Calculated properties

r2SCAN ΔSCF on r2SCAN+rVV10 geometries run on bare (111)-oriented copper surface, surface Cu atom (bonded to 9 Cu, and to C of the adsorbate; 0.1 Å above the adsorbate-free surface's top heavy atom; one of 6 alike) beside the adsorbed product of the step AlMe2* → AlMe* + Me* (earlier: AlMe3 monomer dissociates at its bond to Me), at a coverage of 1.14/nm² (remark: its lab check passed, but had no case like this; the product may have lower forms) finished: Cu 2p3/2 binding energy (referenced to the Fermi level, calibrated to one measured line) = 932.60 eV, Cu 2p3/2 binding energy shift relative to the substrate peak = -0.20 eV, Cu 2p3/2 XPS shift due to initial-state effects, measured from the substrate's own peak = -0.23 eV, ΔBE_final(Cu 2p3/2) vs. substrate peak = 0.03 eV
G0W0@ωB97X-D3(BJ)//ωB97X-D3(BJ) run on gaseous TiOF2, name: difluorooxotitanium (remark: not checked against measurements) finished: ionisation energy of occupied level 1, counted from the highest, degenerate levels grouped = 12.7 eV, ionisation energy of occupied level 2, counted from the highest, degenerate levels grouped = 13.0 eV, ionisation energy of occupied level 3, counted from the highest, degenerate levels grouped = 13.3 eV, ionisation energy of occupied level 4, counted from the highest, degenerate levels grouped = 15.1 eV, ionisation energy of occupied level 5, counted from the highest, degenerate levels grouped = 15.4 eV, ionisation energy of occupied level 6, counted from the highest, degenerate levels grouped = 16.1 eV